DFT results

We ran DFT (r2SCAN) on a pair made of F on the O site and Sn on the Si site in quartz (SiO<sub>2</sub>) (P3<sub>2</sub>21) (in the q = +1 charge state) and found that its O Bader charge (one atom, 2.0 Å from the defect center) is -1.37 e, its average Bader charge of 2 O atoms 2.1 Å from the defect center is -1.39 e, its Si Bader charge (one atom, 2.9 Å from the defect center) is 3.24 e, its average Bader charge of 2 Si atoms 3.3 Å from the defect center is 3.23 e, its Si Bader charge (one atom, 3.4 Å from the defect center) is 3.22 e and its O Bader charge (one atom, 3.4 Å from the defect center) is -1.61 e.